| Formula | Space group | Case | Method | Remark | Isotropic ⁴⁵Sc hyperfine coupling a [MHz] | Axial ⁴⁵Sc hyperfine coupling b (A∥ = a + 2b) [MHz] |
|---|---|---|---|---|---|---|
| gallium nitride | - | pair made of Sc at the Ga position and a vacant N site (ScGa–VN), charge -1, spin 1, about Cs symmetry, nucleus: Sc with 3 N at 2.11 to 2.13 Å, part of the defect and with the most spin | r²SCAN on HSE06 geometries | transition-metal guests' couplings missed their lab check; the ground state is unsure; the orbital term is left out, and may be large | 29.5 | -4.74 |
| 4H-silicon carbide | - | pair made of Sc at the Si position and vanadium at the Si position, 4H polytype, charge +1, spin 1/2, on the quasi-cubic site of Si and the quasi-cubic site of Si, about C1 symmetry, nucleus: Sc with 5 C at 2.08 to 2.94 Å, part of the defect, 2.17 Å from the atom with the most spin | r²SCAN on HSE06 geometries | transition-metal guests' couplings missed their lab check | 73.1 | 27.8 |
| magnesium oxide | - | Sc at the Mg position (ScMg), charge 0, spin 1/2, about D4h symmetry, nucleus: Sc with 6 O at 2.14 to 2.21 Å, part of the defect and with the most spin | DD-PBE0 on HSE06 geometries | transition-metal guests' couplings missed their lab check; the orbital term is left out, and may be large | -140 | -42.0 |
| wurtzite AlN | P63mc | Li on Al's site next to Sc on Al's site, charge +1, spin 3/2, about Cs symmetry, nucleus: Sc with 4 N at 2.03 to 2.08 Å, part of the defect, 3.02 Å from the atom with the most spin | DD-PBE0 on HSE06 geometries | transition-metal guests' couplings missed their lab check | 0.64 | 1.22 |